We ran r²SCAN on tetragonal ordered In0.5Al0.5P (I-42d) and found that its fixed-lattice dE_VBM/dT at 300 K is 0.17 meV/K, its ZPR_v at fixed lattice constants is 41 meV and its valence band edge shift at 300 K (fixed lattice) is 75 meV.
When trigonal WMoTeSeS2 (P3m1) (at 300 kelvin) is calculated with r²SCAN+rVV10, the median phonon mean free path for heat conduction is 180 nm, the thermal-conductivity-weighted median phonon group velocity is 2.7 km/s and the median heat-carrier lifetime is 41 ps.